Calculated properties

TiN(111) with a full monolayer of NH in the next-layer N positions, reaction N-H* + SiH(NMe2)3 → N-SiH(NMe2)2* + HNMe2 (first ligand exchange), 0.93 nm² surface cell | r²SCAN+rVV10 | Bader atomic charge Q(H) of the reacting atom in the transition-state structure: 0.50 e | Bader atomic charge Q(Si) of the reacting atom in the transition-state structure: 3.03 e